Within PET-OMAD-S+D3(BJ) (machine-learned potential), monoclinic GaAl$_{2}$PSb$_{2}$ (Cm) is found to have a shear modulus (Hill average) of 31.35 GPa, a Young's modulus (Hill average) of 80.77 GPa, a Poisson's ratio (Hill average) of 0.288, a Vickers hardness (empirical estimate) of 4.734 GPa, a longitudinal speed of sound in a polycrystal of 4.873 km/s and a transverse speed of sound in a polycrystal of 2.659 km/s. an orthorhombic SrPtH$_{4}$(001) slab (Immm) (10.5 Å thick film) was studied in vdW-DF3-opt1, where its electron affinity equals 4.3 eV. a PbFCl-type NdSF(100) slab (5.8 Å thick film) was studied in HSE12, where its calculated band gap equals 3.0 eV. When bulk NdSF (tetragonal, PbFCl type, P4/nmm) is measured, the optical gap is 2.6 eV (diffuse reflectance). Within PET-OMat-S (machine-learned potential), a tetragonal BaMg$_{2}$AuSi(100) slab (I4mm) (9.1 Å thick film) is found to have a surface energy of 0.7 J/m2. A (100) slab of tetragonal Ni$_{3}$Si (trinickel silicide) (I4/mmm) (7.0 Å thick film) was studied in r²SCAN, where its surface energy equals 2.3 J/m2. Within PBEsol, In substituting for Mg (site 5 of 5) in Mg15Y (P-6m2) (1 in 30) is found to have a density of states within about 0.4 eV of the Fermi level of 0.488 states/eV per atom. a rhombohedral HgZn$_{4}$Se$_{2}$Te$_{3}$(11$\bar{2}$0) slab (R3m) (8.5 Å thick film) was studied in r²SCAN, where its surface energy equals 0.2 J/m2. Within LDA, a (110) slab of cubic NpSe (neptunium monoselenide) (Fm$\bar{3}$m) (6.0 Å thick film) (remark: doubtful: it includes the strain energy of another functional's geometry) is found to have a surface energy of 1.5 J/m2. Within HSE06+D3(BJ), monoclinic Ta$_{2}$TiPt$_{2}$Se$_{10}$ (Cm) is found to have a calculated band gap of 0.0 eV. Within MS0, an As-on-Si substitution ($\mathrm{As_{Si}}$) in trigonal Mg$_{3}$Y$_{3}$PtSi$_{2}$ (P31m) (1 of 12 replaced) (remark: doubtful: it includes the strain energy of another functional's geometry) is found to have a substitution energy of -1.4 eV. Within HSEsol, tetragonal Mg$_{5}$Hf$_{3}$ (P4/mmm) is found to have a density of states within about 0.2 eV of the Fermi level of 0.495 states/eV per atom. Within PBEsol, a tetragonal CrCo$_{5}$Ga$_{4}$(110) slab (P4/mmm) (6.0 Å thick film) is found to have a work function of 4.9 eV. A neutral missing In atom ($\mathrm{v_{In}}$) in hexagonal RaIn$_{2}$P$_{2}$ (P6$_{3}$/mmc) (30-site supercell) was studied in SCAN0, where its net spin moment of the cell equals 1 μB and its largest spin moment on one atom equals 0.128 μB. A Ni-on-Pt substitution ($\mathrm{Ni_{Pt}}$) in monoclinic RuPt (C2/m) (1 of 18 replaced) was studied in r²SCAN, where its substitution energy equals 0.1 eV. Zr3Ir2RhAl3 (P-62m) was studied in PBEsol, where its energy of formation equals -0.9 eV/atom. Within r²SCAN, a neutral missing Pd atom ($\mathrm{v_{Pd}}$) in cubic CaYRhPd (F$\bar{4}$3m) (32-site supercell, all Δμ = 0 relative to the elemental phases) is found to have a defect formation energy of 1.4 eV.